Simulation summary

According to rSCAN, Nb2W2RuC5 in P3m1 has a N(E) within ~0.2 eV of EF of 0.344 states/eV per atom.
At the r2SCAN+D3(BJ)-ATM level, As4 Ru1 in P1̄ shows an atomic volume of 18.8 A^3/atom.
At the GGA-PBEsol level, Mo3 Pb1 in Pm3̄n (lattice parameters set to Mo₃Sn values) (remark: without LO-TO splitting) shows a top zone-centre optical mode of 231 1/cm.
According to r²SCAN, Al4N3P in Pm has a me* of 0.26 mₑ.
At the PET-MAD-S 1.6+D3(BJ) (machine-learned potential) level, delafossite YCuO2 in R-3m (+2% uniaxial strain along [11-20], other dimensions held) shows an E_strain of 3.520 meV/atom and a σ_uniaxial (tensile > 0) of 3.716 GPa.
According to MS1, Ir3 Mn1 in P4/mmm (biaxially strained by +2.25% in the (110) plane, cell otherwise fixed) (remark: not the ground state) has a N(E) within ~0.4 eV of EF of 0.991 states/eV per atom and a largest local magnetic moment (spin contribution) of 3.248 Bohr magnetons.
At the DFT-LDA level, Al5 P1 Sb4 in I4̄ (+2.4% (001) biaxial strain) shows a theoretical bandgap of 0.98 eV.
At the PET-MAD-S 1.6 (machine-learned potential) level, Mg1 Si4 Y2 Zn3 in Fmmm shows a compression modulus of 77 GPa.